Calculated properties

Task: estimate the DFT (PBEsol) result for BaMnZnF6 in P312.
Answer: largest spin moment on one atom 4.444 μB

In the lab, Dy2O2S (P-3m1) shows an ordered moment of 8 μB (for Dy, saturation moment, Mössbauer spectroscopy).
Q: What does r2SCAN meta-GGA give for trigonal dysprosium oxysulfide (Dy2O2S) in P-3m1?
A: The largest spin moment on one atom is 4.835 μB.

Q: What does r2SCAN meta-GGA give for a (1 0 0)-oriented surface of monoclinic Sc2Mn2Ga2C in C2/m (13.0 Å film) (remark: doubtful)?
A: The largest spin moment on one atom is 3.672 μB.

Q: What does r2SCAN meta-GGA give for Ge replacing Bi (Ge_{Bi}) (next to 2 S and 4 Te) in a sheet of Bi2Sb4S4Te5 (1 in 4)?
A: The largest spin moment on one atom is 0.124 μB.

Task: estimate the HSE06 hybrid DFT result for a (1 0 0)-oriented surface of monoclinic Fe2Pd8Ag in C2/m (13.2 Å film) (remark: doubtful: the result may have an error that comes from the set-up or the analysis).
Answer: largest spin moment on one atom 3.822 μB

Q: What does DFT-LDA give for rhombohedral Na2PbMnBr6 in R3?
A: The largest spin moment on one atom is 4.761 μB.

Task: estimate the r2SCAN+D3(BJ) result for trigonal BaRhBiO6 in P312.
Answer: largest spin moment on one atom 0.980 μB

Q: What does DFT (PBEsol) give for Mo replacing Al (Mo_{Al}) in delafossite silver aluminum oxide in R-3m (1 in 7) (remark: doubtful: two programs disagree under PBEsol)?
A: The largest spin moment on one atom is 1.444 μB.